DFT results

the gas-phase dissociative electron attachment e⁻ + InH3(CO) → InH3⁻ + CO by r2SCAN-D4//ωB97X-D3(BJ) (remark: not checked against measurements) => thermodynamic threshold (T = 0 K) -0.39 eV